DFT results

optB86b-vdW run on CP2Rb2 (C2/m) (remark: doubtful) finished: mean electron mass = 1.27 m_e
OFR2 run on Ta5Pd2 (I4/mmm), +1.6% biaxial strain in the (001) plane finished: density of states within about 0.2 eV of the Fermi level = 0.866 states/eV per atom, energy relative to the unstrained cell = 7.349 meV/atom, mean in-plane stress, positive in tension = 4.066 GPa